BaIr2Sn2, (010)-oriented film, about 12 Å thick (on the ordered crystal's own axes) | HSE06 | calculated band gap E_g 0.0 eV
MgHgPb2P4 in I-4, No. 82 | r2SCAN | calculated band gap E_g 0.0 eV
Heusler HfNi2Al in Fm-3m, (110) surface, 10.6 Å film | HSE12s+SOC | calculated band gap E_g 0.0 eV [experimental value: bulk HfNi2Al (Heusler, Fm-3m): band gap = 0 eV (a metal, no gap)]
TiV2Ir in F-43m, No. 216 | HSE06 | calculated band gap E_g 0.0 eV
Ca2GaGeAs in P21/m, (010) surface, 4.1 Å film | r2SCAN+D3(BJ) | calculated band gap E_g 0.8 eV
CaFeO2Cl in C2/m, No. 12 | HSE06 (remark: not the ground state) | calculated band gap E_g 2.9 eV
YRh2B2C in I4/mmm, No. 139, (100)-oriented surface, 9.4 Å film | SCAN+rVV10 | calculated band gap E_g 0.0 eV
MnIr3 in Pm-3m, No. 221, (111)-oriented surface, 6.5 Å film | HSE06 | calculated band gap E_g 0.0 eV